First-principles data

Calculations on nickel disilicide (space group Fm$\bar{3}$m) with rSCAN yield a mean density of states in a window of roughly ±0.4 eV centred on E$_{F}$ of 0.262 states/eV per atom.
With DFT (PBEsol), we obtain for Ge$_{2}$NPO (space group Cc) an elastic Debye temperature θ$_{D}$ of 391.2 K.
Calculations on ordered Rb$_{2}$Se$_{0.25}$S$_{0.75}$ (space group Pm$\bar{3}$m) with DFT (PBE) yield a static dielectric constant ε$_{0}$ of 6.6.
With HSE06@PBE, we obtain for the MgHg$_{2}$Te$_{3}$(100) surface (space group I$\bar{4}$m2) (4.6 Å film) a theoretical band gap of 2.17 eV.
With r2SCAN meta-GGA, we obtain for LuScSiGeO$_{7}$ (space group P1) (remark: doubtful: it includes the strain energy of another functional's geometry) a formation energy referenced to the C2 phases of LuScSi$_{2}$O$_{7}$ and LuScGe$_{2}$O$_{7}$ of 6.205 meV atom⁻¹.
With DFT (PBEsol), we obtain for the Li$_{3}$Ga$_{2}$(0001) surface (space group R$\bar{3}$m) (18.4 Å film) a mean density of states in a window of roughly ±0.2 eV centred on E$_{F}$ of 0.366 states/eV per atom.
With PET-MAD-S 1.6+D3(BJ) (machine-learned potential), we obtain for Sc$_{4}$In$_{3}$AlN$_{8}$ (space group Cm) a heat of formation of -1.30 eV/atom.
With DFT (PBEsol), we obtain for Fe$_{2}$Ni$_{2}$B$_{3}$ (space group C2/c) a lattice parameter a of 6.371 angstrom, a length of lattice vector b of 4.809 angstrom, a unit-cell parameter c of 7.755 angstrom and an interaxial angle β in the conventional cell of 103.7 degrees.